[DFT (r2SCAN)] L12 Au3Ag (Pm-3m), (111) surface, 7.0 Å film: surface formation energy = 0.92 J/m^2
[DFT (r2SCAN)] tetragonal Bi2NbVO8 (100) surface (I-4m2), 7.4-Å-thick slab: surface formation energy = 0.37 J/m^2
[WC] orthorhombic PtNiSi2 (100) surface (Pmn2_1), 8.8-Å-thick slab: surface formation energy = 1.98 J/m^2
[PET-OMAD-S (machine-learned potential)] orthorhombic HfPtSi2 (100) surface (Pmn2_1), 4.1-Å-thick slab: surface formation energy = 1.38 J/m^2
[DFT (PBEsol)] MgCd2Zn2Te5 (Imm2), (010) surface, 6.7 Å film: surface formation energy = 0.33 J/m^2
[PET-OMat-S (machine-learned potential)] tetragonal K2PtH4 (100) surface (I4/mmm), 14.2-Å-thick slab: surface formation energy = 0.21 J/m^2
[DFT (PBEsol)] MnP-type zirconium monotelluride (001) surface, 14.1-Å-thick slab (remark: doubtful: it includes the strain energy of another functional's geometry): surface formation energy = 1.22 J/m^2
[DFT (PBEsol)] rhombohedral ZrSiC2 (11-20) surface (R3m), 6.6-Å-thick slab: surface formation energy = 1.52 J/m^2
[MACE-MPA-0 (machine-learned potential)] half-Heusler NbRuSb (110) surface (F-43m), 10.9-Å-thick slab: surface formation energy = 1.68 J/m^2
[PBE+D3(BJ)] orthorhombic copper germanium selenide (100) surface (Imm2), 6.1-Å-thick slab (remark: doubtful: it includes the strain energy of another functional's geometry): surface formation energy = 0.57 J/m^2
[rigid-ion Morse (force field)] theta-aluminum oxide (100) surface, 5.7-Å-thick slab: surface formation energy = 1.70 J/m^2; vs experimental value: Al2O3 (phase not stated): mean surface energy = 0.905 J/m² (polycrystal)
[PW91] vacancy-ordered double perovskite rubidium hexabromostannate (111) surface, 12.3-Å-thick slab (remark: doubtful: it includes the strain energy of another functional's geometry): surface formation energy = 0.10 J/m^2
[DFT (PBEsol)] orthorhombic TiNiGe2 (100) surface (Pmn2_1), 7.7-Å-thick slab: surface formation energy = 1.30 J/m^2
[PET-OMat-S (machine-learned potential)] β-tin(IV) nitride (0001) surface, 6.9-Å-thick slab: surface formation energy = 1.28 J/m^2
[PET-MAD-S 1.6 (machine-learned potential)] InBP2 (R3m), (11-20) surface, 7.3 Å film: surface formation energy = 0.31 J/m^2
[PBEsol+D3(BJ)] Li2ClF (P4/mmm), (110) surface, 9.5 Å film (remark: doubtful: the cells may differ in a second way, such as a distortion that only some of them made, so their differences needn't come from the stated change): surface formation energy = 0.21 J/m^2
[MACE-MPA-0 (machine-learned potential)] monoclinic PtNiGe2 (010) surface (P2_1/m), 7.2-Å-thick slab: surface formation energy = 1.11 J/m^2
[MACE-MPA-0 (machine-learned potential)] FeNiB2 (P21/m), (010) surface, 9.0 Å film: surface formation energy = 2.58 J/m^2
[vdW-DF2] ilmenite-type LiNbO3 (R-3), (10-11) surface, 4.3 Å film (remark: doubtful: it includes the strain energy of another functional's geometry): surface formation energy = 0.90 J/m^2
[DFT (PBEsol)] Li4SrN2 (I41/amd), (110) surface, 4.0 Å film: surface formation energy = 1.44 J/m^2
[DFT (PBEsol)] orthorhombic Hf3O8 (010) surface (Cmmm), 5.6-Å-thick slab (remark: doubtful: it includes the strain energy of another functional's geometry): surface formation energy = 0.97 J/m^2
[DFT (PBEsol)] tetragonal SnSiO4 (100) surface (P-42_1m), 4.5-Å-thick slab: surface formation energy = 0.59 J/m^2
[DFT (r2SCAN)] orthorhombic Nb2WCN2 (010) surface (Amm2), 8.8-Å-thick slab: surface formation energy = 3.08 J/m^2
[PET-OMat-S (machine-learned potential)] monoclinic Ru5Rh (100) surface (C2/m), 13.1-Å-thick slab: surface formation energy = 2.51 J/m^2
[DFT (LDA)] trigonal TiTaNbC3 (11-20) surface (P3m1), 7.7-Å-thick slab: surface formation energy = 3.89 J/m^2
[DFT (PBEsol)] tetragonal PdNiSi2 (110) surface (P4mm), 4.6-Å-thick slab: surface formation energy = 1.06 J/m^2
[DFT (r2SCAN)] monoclinic In2AlPAs2 (010) surface (Cm), 6.3-Å-thick slab (remark: doubtful: it includes the strain energy of another functional's geometry): surface formation energy = 0.75 J/m^2
[MEAM (force field)] MnFe2 (Fmmm), (001) surface, 5.9 Å film: surface formation energy = 2.31 J/m^2
[PET-MAD-S 1.6 (machine-learned potential)] monoclinic Ti3SeS2 (010) surface (Cm), 6.5-Å-thick slab: surface formation energy = 1.52 J/m^2
[DFT (LDA)] orthorhombic Co3B (tricobalt boride) (Pnma), (010) facet, 9.8-Å-thick slab (remark: doubtful: it includes the strain energy of another functional's geometry): surface formation energy = 3.81 J/m^2
[DFT (PBEsol)] orthorhombic La2Co3 (110) surface (Cmce), 8.5-Å-thick slab: surface formation energy = 1.35 J/m^2
[DFT (PBEsol)] tetragonal PtAu (101) surface (P4/mmm), 3.7-Å-thick slab: surface formation energy = 1.60 J/m^2